Q: What does r2SCAN+rVV10//rev-vdW-DF2 give for solid Zr(NO3)4 (molecular crystal, space group P21/c, 4 formula units per primitive cell, hypothetical packing copied from the Ti analogue) (remark: the same calculation in rev-vdW-DF2 missed its lab check on differences between like compounds)?
A: The electronic sublimation energy (no vibrational corrections) is 102.7 kJ mol⁻¹ and the sublimation enthalpy ΔH_sub at 298 K is 97.3 kJ mol⁻¹.

Task: estimate the r2SCAN+rVV10//rev-vdW-DF2 result for solid Zn(tmeda)(C3H9SeSi)2 (C3H9SeSi has SMILES C[Si](C)(C)[Se-]) (molecular crystal, space group P21/c, 4 formula units per primitive cell, an ordered model of a disordered crystal) (remark: the same calculation in rev-vdW-DF2 missed its lab check on differences between like compounds).
Answer: electronic sublimation energy (no vibrational corrections) 141.1 kJ mol⁻¹ and heat of sublimation at 298 K (approximated as static energy − 2RT) 136.1 kJ mol⁻¹

Task: estimate the r2SCAN-D4//rev-vdW-DF2 result for solid Cu(C5H2F7N2)2 (C5H2F7N2 has SMILES N=C(C(F)=C([NH-])C(F)(F)F)C(F)(F)F) (molecular crystal, space group P21/c, 2 formula units per primitive cell) (remark: the same calculation in rev-vdW-DF2 missed its lab check on differences between like compounds).
Answer: electronic sublimation energy (no vibrational corrections) 132.4 kJ mol⁻¹, sublimation enthalpy ΔH_sub at 298 K 128.1 kJ mol⁻¹ and ΔE_disp (D4 part of the static sublimation energy) 73.0 kJ mol⁻¹

Task: estimate the r2SCAN+rVV10//rev-vdW-DF2 result for the sublimation 1/2 Al2(dmae)2(Me)4(s) → AlC6H16NO(g) (molecular crystal, space group Pccn, 4 formula units per primitive cell, hypothetical packing copied from the In analogue) (remark: the same calculation in rev-vdW-DF2 missed its lab check on differences between like compounds).
Answer: electronic sublimation energy (no vibrational corrections) 140.1 kJ mol⁻¹ and sublimation enthalpy ΔH_sub at 298 K 134.2 kJ mol⁻¹

Q: What does r2SCAN+rVV10//rev-vdW-DF2 give for solid Pt(C8H8F6NO2)2 (C8H8F6NO2 has SMILES COCCN=C(C=C([O-])C(F)(F)F)C(F)(F)F) (molecular crystal, space group P-1, 2 formula units per primitive cell, hypothetical packing copied from the Pd analogue, an ordered model of a disordered crystal) (remark: the same calculation in rev-vdW-DF2 missed its lab check on differences between like compounds)?
A: The electronic sublimation energy (no vibrational corrections) is 168.9 kJ mol⁻¹ and the heat of sublimation at 298 K (approximated as static energy − 2RT) is 163.9 kJ mol⁻¹.

Q: What does r2SCAN+rVV10//rev-vdW-DF2 give for solid Sn(PMe3)2Cl4 (molecular crystal, space group P21/c, 2 formula units per primitive cell) (remark: the same calculation in rev-vdW-DF2 missed its lab check on differences between like compounds)?
A: The electronic sublimation energy (no vibrational corrections) is 157.7 kJ mol⁻¹ and the sublimation enthalpy ΔH_sub at 298 K is 152.4 kJ mol⁻¹.

Task: estimate the rev-vdW-DF2 result for solid Zr(C9H18N2O)2 (C9H18N2O has SMILES CC1(C)C[N-]CCOCC[N-]C1) (molecular crystal, space group P21/c, 4 formula units per primitive cell) (remark: this method missed its lab check on differences between like compounds; this functional's sublimation energies depend on the pseudopotentials).
Answer: electronic sublimation energy (no vibrational corrections) 143.1 kJ mol⁻¹, heat of sublimation at 298 K (approximated as static energy − 2RT) 138.2 kJ mol⁻¹, negative of the intermolecular contribution to the lattice energy (−U_inter) 148.1 kJ mol⁻¹ and ΔE_relax (isolated molecule, crystal geometry → optimized geometry) -5.0 kJ mol⁻¹

Q: What does r2SCAN+rVV10//rev-vdW-DF2 give for solid In2(C10H22N2O2)(Me)4 (C10H22N2O2 has SMILES CC(C)(C)N([O-])CCN([O-])C(C)(C)C) (molecular crystal, space group C2/c, 2 formula units per primitive cell, hypothetical packing copied from the Ga analogue) (remark: the same calculation in rev-vdW-DF2 missed its lab check on differences between like compounds; the real compound may be bridged, and far less volatile)?
A: The electronic sublimation energy (no vibrational corrections) is 126.4 kJ mol⁻¹ and the heat of sublimation at 298 K (approximated as static energy − 2RT) is 121.4 kJ mol⁻¹.